When cleavage on the (10-10) plane of ZnO [P63mc] (wurtzite structure, cut between atomic planes 1.87 Å apart, with Zn and O outermost on both sides) is calculated with r2SCAN meta-GGA, the cohesive stress at a rigid separation of 1.4 Å is 8.62 GPa, the cohesive stress at a rigid separation of 1.9 Å is 4.08 GPa, the cohesive stress at a rigid separation of 2.6 Å is 1.49 GPa and the cohesive stress at a rigid separation of 3.6 Å is 0.40 GPa.
We ran r2SCAN meta-GGA on mode I cleavage on (11-20) in Be [P6₃/mmc] (cut across the 1.13 Å interlayer gap) and found that its cohesive stress at a rigid separation of 0.15 Å is 19.2 GPa, its cohesive stress at a rigid separation of 0.3 Å is 29.9 GPa, its cohesive stress at a rigid separation of 0.45 Å is 34.6 GPa, its cohesive stress at a rigid separation of 0.54 Å is 35.3 GPa, its cohesive stress at a rigid separation of 0.6 Å is 35.0 GPa and its cohesive stress at a rigid separation of 0.8 Å is 31.6 GPa.
We ran r2SCAN+rVV10 on mode I cleavage on (0001) in BN [P6₃/mmc] (hexagonal layer structure, separated at a 3.26 Å interplanar gap, each half ending in B and N atoms) and found that its cohesive stress at a rigid separation of 1.05 Å is 1.76 GPa, its cohesive stress at a rigid separation of 1.4 Å is 1.28 GPa, its cohesive stress at a rigid separation of 1.9 Å is 0.78 GPa, its cohesive stress at a rigid separation of 2.6 Å is 0.41 GPa and its cohesive stress at a rigid separation of 3.6 Å is 0.21 GPa.
When brittle cleavage along a (111) sheet of Ge solutes occupying Cu lattice sites in Cu [Fm-3m] (4.52 Ge atoms/nm² (1 per 4 primitive surface cells), charge-neutral supercell, cleaved between atomic layers 2.06 Å apart) is calculated with r2SCAN meta-GGA, the cohesive stress at a rigid separation of 0.25 Å is 16.1 GPa, the cohesive stress at a rigid separation of 0.45 Å is 18.6 GPa, the cohesive stress at a rigid separation of 0.65 Å is 17.5 GPa, the cohesive stress at a rigid separation of 0.9 Å is 14.4 GPa, the cohesive stress at a rigid separation of 1.4 Å is 8.41 GPa and the cohesive stress at a rigid separation of 2.2 Å is 2.76 GPa.
We ran r2SCAN meta-GGA on mode I cleavage on (001) in VAl₃ [I4/mmm] (D022 structure, cut between atomic planes 2.06 Å apart, with Al outermost on one side and V and Al on the other) (remark: r2SCAN probably overstates the clean faces' magnetism) and found that its cohesive stress at a rigid separation of 1.05 Å is 23.6 GPa, its cohesive stress at a rigid separation of 1.4 Å is 17.2 GPa, its cohesive stress at a rigid separation of 1.9 Å is 9.31 GPa, its cohesive stress at a rigid separation of 2.6 Å is 3.34 GPa and its cohesive stress at a rigid separation of 3.6 Å is 0.77 GPa.
We ran r2SCAN meta-GGA on brittle cleavage along a (111) sheet of Co solutes occupying Al lattice sites in Al [Fm-3m] (3.63 Co atoms/nm² (1 per 4 primitive surface cells), charge-neutral supercell, cleaved between atomic layers 2.30 Å apart) and found that its cohesive stress at a rigid separation of 0.25 Å is 12.5 GPa, its cohesive stress at a rigid separation of 0.45 Å is 15.7 GPa, its cohesive stress at a rigid separation of 0.51 Å is 15.9 GPa, its cohesive stress at a rigid separation of 0.65 Å is 15.2 GPa, its cohesive stress at a rigid separation of 0.9 Å is 12.2 GPa and its cohesive stress at a rigid separation of 1.4 Å is 6.67 GPa.
When mode I cleavage on (-111) in HfO₂ [P2₁/c] (baddeleyite form, cell edges a < b < c, 100° between a and c, bulk layer spacing 0.67 Å at the cut, each face ending in oxygen) is calculated with r2SCAN meta-GGA, the cohesive stress at a rigid separation of 1.05 Å is 15.7 GPa, the cohesive stress at a rigid separation of 1.4 Å is 9.72 GPa, the cohesive stress at a rigid separation of 1.9 Å is 4.78 GPa, the cohesive stress at a rigid separation of 2.6 Å is 1.83 GPa and the cohesive stress at a rigid separation of 3.6 Å is 0.51 GPa.
We ran r2SCAN meta-GGA on mode I cleavage on (110) in RhAl [Pm-3m] (cleavage across an interplanar gap of 2.10 Å, exposing Rh and Al atoms on each side) and found that its cohesive stress at a rigid separation of 0.15 Å is 17.9 GPa, its cohesive stress at a rigid separation of 0.3 Å is 27.2 GPa, its cohesive stress at a rigid separation of 0.45 Å is 30.6 GPa, its cohesive stress at a rigid separation of 0.5 Å is 30.8 GPa, its cohesive stress at a rigid separation of 0.6 Å is 30.2 GPa and its cohesive stress at a rigid separation of 0.8 Å is 26.7 GPa.
When cleavage on the (110) plane of CoSi2 [Fm-3m] (fluorite-type structure, cut between atomic planes 1.88 Å apart, with Co and Si outermost on both sides) is calculated with r2SCAN meta-GGA, the cohesive stress at a rigid separation of 1.05 Å is 20.8 GPa, the cohesive stress at a rigid separation of 1.4 Å is 12.6 GPa, the cohesive stress at a rigid separation of 1.9 Å is 5.43 GPa, the cohesive stress at a rigid separation of 2.6 Å is 1.98 GPa and the cohesive stress at a rigid separation of 3.6 Å is 0.59 GPa.
When mode I cleavage on (01-12) in SiC [P6₃mc] (4H structure, cleaved so that each side keeps part of one atomic plane, leaving C outermost on both) is calculated with r2SCAN meta-GGA (remark: this cut was chosen for its relaxed work, and a flat one may break fewer bonds), the cohesive stress at a rigid separation of 1.05 Å is 52.1 GPa, the cohesive stress at a rigid separation of 1.4 Å is 32.5 GPa, the cohesive stress at a rigid separation of 1.9 Å is 10.6 GPa, the cohesive stress at a rigid separation of 2.6 Å is 2.58 GPa and the cohesive stress at a rigid separation of 3.6 Å is 0.47 GPa.
We ran r2SCAN meta-GGA on mode I cleavage on (100) in TiO₂ [P4₂/mnm] (rutile phase, oxygen termination on both faces, cut through a 0.50 Å interlayer gap) and found that its cohesive stress at a rigid separation of 1.05 Å is 18.4 GPa, its cohesive stress at a rigid separation of 1.4 Å is 11.5 GPa, its cohesive stress at a rigid separation of 1.9 Å is 5.34 GPa, its cohesive stress at a rigid separation of 2.6 Å is 1.82 GPa and its cohesive stress at a rigid separation of 3.6 Å is 0.31 GPa.
When mode I cleavage on (010) in HfSi₂ [Cmcm] (C49 structure, axes c < a < b, cut between atomic planes 1.55 Å apart, with Si outermost on both sides) is calculated with r2SCAN meta-GGA, the cohesive stress at a rigid separation of 1.4 Å is 13.8 GPa, the cohesive stress at a rigid separation of 1.9 Å is 5.35 GPa, the cohesive stress at a rigid separation of 2.6 Å is 1.79 GPa and the cohesive stress at a rigid separation of 3.6 Å is 0.54 GPa.
We ran r2SCAN meta-GGA on cleavage on the (211) plane of Mo [Im-3m] (cut between atomic planes 1.29 Å apart) and found that its cohesive stress at a rigid separation of 0.15 Å is 19.5 GPa, its cohesive stress at a rigid separation of 0.3 Å is 31.0 GPa, its cohesive stress at a rigid separation of 0.45 Å is 37.0 GPa, its cohesive stress at a rigid separation of 0.6 Å is 39.3 GPa, its cohesive stress at a rigid separation of 0.66 Å is 39.5 GPa and its cohesive stress at a rigid separation of 0.8 Å is 38.6 GPa.
When brittle cleavage along a (111) sheet of As solutes occupying Si lattice sites in Si [Fd-3m] (1.95 As atoms/nm² (1 per 4 primitive surface cells), charge-neutral supercell, cleaved between atomic layers 2.36 Å apart) is calculated with r2SCAN meta-GGA, the cohesive stress at a rigid separation of 2.2 Å is 2.23 GPa.
We ran r2SCAN meta-GGA on mode I cleavage on (110) in TiC [Fm-3m] (cleavage across an interplanar gap of 1.53 Å, exposing Ti and C atoms on each side) and found that its cohesive stress at a rigid separation of 1.4 Å is 31.3 GPa, its cohesive stress at a rigid separation of 1.9 Å is 17.6 GPa, its cohesive stress at a rigid separation of 2.6 Å is 7.06 GPa and its cohesive stress at a rigid separation of 3.6 Å is 1.81 GPa.
When mode I cleavage on (100) in RuAl [Pm-3m] (fracture surfaces ending in Ru and Al layers respectively, originally 1.49 Å apart) is calculated with r2SCAN meta-GGA (remark: r2SCAN probably overstates the clean faces' magnetism), the cohesive stress at a rigid separation of 1.05 Å is 31.3 GPa, the cohesive stress at a rigid separation of 1.4 Å is 22.8 GPa, the cohesive stress at a rigid separation of 1.9 Å is 13.6 GPa, the cohesive stress at a rigid separation of 2.6 Å is 6.17 GPa and the cohesive stress at a rigid separation of 3.6 Å is 2.02 GPa.
We ran DFT (PBEsol) on cleavage through a sheet of interstitial H in the (0001) plane of Co [P63/mmc] (9.56 H per nm² or 1 per 2 primitive cells of the plane, neutral cell, cut between atomic planes 1.98 Å apart) and found that its cohesive stress at a rigid separation of 2.2 Å is 3.96 GPa.
We ran r2SCAN meta-GGA on mode I cleavage on (110) in ZnS [F-43m] (cleavage across an interplanar gap of 1.91 Å, exposing Zn and S atoms on each side) and found that its cohesive stress at a rigid separation of 0.15 Å is 7.68 GPa, its cohesive stress at a rigid separation of 0.3 Å is 11.7 GPa, its cohesive stress at a rigid separation of 0.45 Å is 13.4 GPa, its cohesive stress at a rigid separation of 0.51 Å is 13.6 GPa, its cohesive stress at a rigid separation of 0.6 Å is 13.4 GPa and its cohesive stress at a rigid separation of 0.8 Å is 12.2 GPa.
When cleavage on the (0001) plane of C [P63/mmc] (graphitic structure, cut between atomic planes 3.33 Å apart) is calculated with r2SCAN+rVV10, the cohesive stress at a rigid separation of 0.15 Å is 1.45 GPa, the cohesive stress at a rigid separation of 0.3 Å is 2.13 GPa, the cohesive stress at a rigid separation of 0.45 Å is 2.39 GPa, the cohesive stress at a rigid separation of 0.52 Å is 2.41 GPa, the cohesive stress at a rigid separation of 0.6 Å is 2.40 GPa and the cohesive stress at a rigid separation of 0.8 Å is 2.29 GPa.
We ran r2SCAN meta-GGA on cleavage on the (111) plane of CoAl [Pm-3m] (cut between atomic planes 0.81 Å apart, with Al outermost on one side and Co on the other) (remark: r2SCAN probably overstates the clean faces' magnetism) and found that its cohesive stress at a rigid separation of 0.15 Å is 21.1 GPa, its cohesive stress at a rigid separation of 0.3 Å is 32.3 GPa, its cohesive stress at a rigid separation of 0.45 Å is 33.9 GPa, its cohesive stress at a rigid separation of 0.6 Å is 35.2 GPa, its cohesive stress at a rigid separation of 0.8 Å is 33.2 GPa and its cohesive stress at a rigid separation of 1.05 Å is 28.6 GPa.
When mode I cleavage on (110) in HfN [Fm-3m] (cleavage across an interplanar gap of 1.60 Å, exposing Hf and N atoms on each side) is calculated with r2SCAN meta-GGA (remark: r2SCAN probably overstates the clean faces' magnetism), the cohesive stress at a rigid separation of 1.05 Å is 32.3 GPa, the cohesive stress at a rigid separation of 1.4 Å is 19.6 GPa, the cohesive stress at a rigid separation of 1.9 Å is 8.70 GPa, the cohesive stress at a rigid separation of 2.6 Å is 3.94 GPa and the cohesive stress at a rigid separation of 3.6 Å is 1.39 GPa.
We ran r2SCAN meta-GGA on cleavage on the (100) plane of Pt2Si [I4/mmm] (cut between atomic planes 1.97 Å apart, with Pt and Si outermost on both sides) and found that its cohesive stress at a rigid separation of 0.15 Å is 17.6 GPa, its cohesive stress at a rigid separation of 0.3 Å is 26.6 GPa, its cohesive stress at a rigid separation of 0.45 Å is 29.6 GPa, its cohesive stress at a rigid separation of 0.6 Å is 28.0 GPa, its cohesive stress at a rigid separation of 0.8 Å is 23.3 GPa and its cohesive stress at a rigid separation of 1.05 Å is 17.2 GPa.
When cleavage on the (211) plane of MgO [Fm-3m] (cut between atomic planes 0.86 Å apart, with Mg and O outermost on both sides) is calculated with r2SCAN meta-GGA, the cohesive stress at a rigid separation of 0.15 Å is 22.8 GPa, the cohesive stress at a rigid separation of 0.3 Å is 37.0 GPa, the cohesive stress at a rigid separation of 0.45 Å is 45.0 GPa, the cohesive stress at a rigid separation of 0.6 Å is 48.6 GPa, the cohesive stress at a rigid separation of 0.71 Å is 49.3 GPa and the cohesive stress at a rigid separation of 0.8 Å is 48.9 GPa.
When cleavage on the (0001) plane of Si3N4 [P63/m] (β-Si3N4-type structure, cut between atomic planes 1.45 Å apart, with Si and N outermost on both sides) is calculated with r2SCAN meta-GGA, the cohesive stress at a rigid separation of 0.15 Å is 38.4 GPa, the cohesive stress at a rigid separation of 0.3 Å is 56.5 GPa, the cohesive stress at a rigid separation of 0.45 Å is 62.2 GPa, the cohesive stress at a rigid separation of 0.6 Å is 60.7 GPa, the cohesive stress at a rigid separation of 0.8 Å is 52.9 GPa and the cohesive stress at a rigid separation of 1.05 Å is 40.3 GPa.